r2SCAN run on protactinium dicarbide (PaC2) (space group I4/mmm, #139), (101) surface plane, terminated by half a plane of Pa over C finished: half the trace of the surface stress tensor (tensile positive) = -0.5 N/m
r2SCAN+rVV10 run on Ba2SiTe2Se2(10-1) surface (space group P21/m, #11), terminated by Ba over Te finished: half the trace of the surface stress tensor (tensile positive) = 0.1 N/m
r2SCAN run on Ni3Pb2S2(0001) surface (space group R-3m, #166), terminated by half a plane of Pb over S finished: half the trace of the surface stress tensor (tensile positive) = 1.1 N/m
r2SCAN run on Y2Fe2B2C(20-1) surface (space group C2/m, #12), terminated by B over Fe finished: half the trace of the surface stress tensor (tensile positive) = 0.5 N/m
r2SCAN run on Na2CuAs(100) surface (space group Cmcm, #63), terminated by Na over CuAs finished: half the trace of the surface stress tensor (tensile positive) = 0.5 N/m
r2SCAN+rVV10 run on Ag2TeS3(010) surface (space group Cmc21, #36), terminated by S over Te and Ag2S2 finished: half the trace of the surface stress tensor (tensile positive) = 0.1 N/m
r2SCAN+U run on CoSn(BO3)2(01-12) surface (space group R-3, #148), terminated by half a plane of B2O2 over 2 O finished: half the trace of the surface stress tensor (tensile positive) = 1.3 N/m
r2SCAN+rVV10 run on Ge5Te4Se(107) surface (space group I4/mmm, #139), terminated by half a plane of Se over Ge finished: half the trace of the surface stress tensor (tensile positive) = 0.7 N/m
r2SCAN run on NaTl-type LiZn(111) surface, terminated by Li over Zn finished: half the trace of the surface stress tensor (tensile positive) = 0.6 N/m
r2SCAN run on CaGaSn(0001) surface (space group P63/mmc, #194), terminated by half a plane of Ca over Sn finished: half the trace of the surface stress tensor (tensile positive) = -0.4 N/m
r2SCAN run on MnP-type iron arsenide(001) surface (space group Pnma, #62), terminated by As over Fe finished: half the trace of the surface stress tensor (tensile positive) = -0.2 N/m
r2SCAN run on Pd2In3(01-11) surface (space group P-3m1, #164), terminated by In over Pd finished: half the trace of the surface stress tensor (tensile positive) = 1.1 N/m